Calculated properties

- elementary step Al(CH₃CH(CH₂)CH₃)3Br* + TiBr₃* → Al(CH₃CH(CH₂)CH₃)2Br* + Ti(CH₃CH(CH₂)CH₃)Br₃* on the Al termination of Al₃Ti(110): optB88-vdW//rev-vdW-DF2 (remark: the same calculation in rev-vdW-DF2 missed its lab check; the program warned about an electronic state) transition-state energy relative to the separately adsorbed reactants 0.60 eV
- hexagonal GaN, Mo substituting for Ga, total spin moment of 1 μB in the +2 charge state and 2 μB in the +1 charge state: DFT-r2SCAN generalized coordinate change ΔQ, charge states +2/+1 1.09 amu^½ Å, ΔR_max between charge states +2 and +1 0.08 Å